Computed values

| formula | theory | shortest C–Ir bond length between adsorbate and surface [Å] | shortest Si–Ir bond length between adsorbate and surface [Å] | largest F-C bond length inside the adsorbate [Å] | length of the longest C-C bond within the adsorbed species [Å] | adsorbate C–O bond length [Å] | adsorbate O–Si bond length [Å] |
|---|---|---|---|---|---|---|---|
| cyclic C(CF3)CHC(CF3)OSiHO adsorbed on the Ir(211) surface | rev-vdW-DF2 | 2.10 | 2.35 | 1.37 | 1.53 | 1.39 | 1.70 |